Q: What does harmonic transition-state theory on RPBE//rev-vdW-DF2 give for the reaction MoCp2Cl2* + H* → MoCpCl2* + CpH* on Mo(110) precovered with 11.4 H per nm² (surface cell area 1.75 nm²) (remark: an adsorbed state may be short-lived; only an estimate, as no saddle converged; may be too fast, as any rise to the separated fragments isn't counted)?
A: The log10 k_fwd (s⁻¹ per site, unit coverages) at 200 °C is 0.3, the log10 k_fwd (s⁻¹ per site, unit coverages) at 300 °C is 2.7 and the log10 k_fwd (s⁻¹ per site, unit coverages) at 400 °C is 4.5.

Task: estimate the rev-vdW-DF2 result for the band of the torsion of OH bonded to Si (one mode per cell) at the reacting site after the step O-SiMe3* + ZrCp(NMe2)3 → O-Zr(C5H5)(NMe2)2* + SiMe3(NMe2) (earlier: SiMe3(NMe2) binds at O-H and loses NMe2 as HNMe2) on α-cristobalite SiO2(101) with 4.9 single silanols per nm² (1.6 nm² cell) (remark: such values missed their lab check in r2SCAN+rVV10; the product may have lower forms).
Answer: band position (harmonic approximation) 1001 cm^-1

Q: What does PBEsol on r2SCAN+rVV10 geometries give for a shorted capacitor of polar (Pca21) Hf0.5Zr0.5O2 (111) between Pt(111) electrodes (6 cation planes thick, ordered alloy, fcc Pt strained to fit the film, abrupt single-domain model, polarization counted from cubic fluorite, with La in place of all the outermost cations and 1/2 O removed for each outermost cation at its top interface, polarized toward the top interface) (remark: not checked against measurements; an electrode reconstructed; an electrode reconstructed in the reference capacitor)?
A: The electron barrier shift ΔΦe at the upper interface (nonstoichiometric minus stoichiometric) is 0.55 eV.

Task: estimate the RPBE//r2SCAN+rVV10 result for the reaction Al-N-H* + TiCl4 → Al-N-TiCl3* + HCl (next cycle's ligand exchange; following N-H* + AlMe3 → N-AlMe2* + CH4 and then N-AlMe2* + NH3 → N-AlMe(NH2)* + CH4 and then N-AlMe(NH2)* + NH3 → N-Al(NH2)2* + CH4; the grafted Al is bonded to one N and two NH2 of the surface) on (0001) face of β-Si3N4 bearing 6.0 NH2 and 6.0 NH per 100 Å² (1.50 nm² supercell) (remark: not checked against measurements).
Answer: E_ads before reaction (negative = bound) -0.88 eV, energy of the separated products relative to the separated reactants -0.13 eV, ΔE (separated reactants → adsorbed products, before desorption) 0.05 eV and desorption energy E_des of the gaseous product -0.18 eV

Q: What does r2SCAN-D4/SMD//B3LYP-D4 give for the F⁻-induced scission of the Zr–O bond of ZrF3-OSi(OH)3 (a model cluster for Zr silicate) in water (with 3 extra explicit water molecules and 1 M etchant, route where the new group first attaches to the metal) (remark: this method missed its lab check; rough, as its top isn't a saddle; the metal has fewer neighbors than in many solids, so may react far more easily than its film; the metal may hold too few waters; ωB97M-V's barriers on metals are below measured ones; forms with a further bridge, which can be much lower, were left out)?
A: The effective activation Gibbs energy at 25 °C (maximum rise above the lowest preceding minimum, reactants included) is 46.8 kJ mol⁻¹ and the log10 of the Eyring rate constant per bond (s⁻¹) at 25 °C and 1 M etchant is 4.6.

Task: estimate the HSE result for As on Ga's site next to Be on Ga's site in zinc-blende GaAs in F-43m (charge 0, spin 1/2, about Cs symmetry, nucleus: As with 4 As at 2.52 to 2.58 Å, part of the defect, 2.58 Å from the atom with the most spin) (remark: the isotropic part lacks core polarization; in a test radical the isotropic part was over 25% off the all-electron value).
Answer: A_iso(⁷⁵As) 2821 MHz and axial hyperfine interaction parameter b for ⁷⁵As (where A∥ = a + 2b) 3.75 MHz

Q: What does RPBE//rev-vdW-DF2 give for the reaction H2O* → OH* + H* on Rh(111) precovered with 1.9 (Cp) per nm² (1.57 nm² cell)?
A: The forward activation barrier from the adsorbed reactant is 1.02 eV, the reverse barrier height, Eb,rev, from products at infinite separation on the surface is 0.75 eV and the Ea,app (from the gas-phase reactant) is 0.91 eV.

Q: What does r2SCAN+rVV10 give for an N atom (in C9H17N2Zr; bonded to 2 C and Zr, and to Ti of the surface) of reacted ZrCp(NMe2)3 (split into C9H17N2Zr (on Si and Ti) and C2H6N (on Ti)) on clean C54-TiSi2(001) slab (adsorbed at an areal density of 0.64/nm²) (remark: the thin slab distorts; the surface is metastable, as it has a lower form; other products may be lower)?
A: The N–C bond length is 1.48 Å, the N–Zr bond length is 2.34 Å, the adsorbate–surface N–Ti bond length is 2.16 Å and the z coordinate relative to the highest non-hydrogen atom of the slab without adsorbate is 2.3 Å.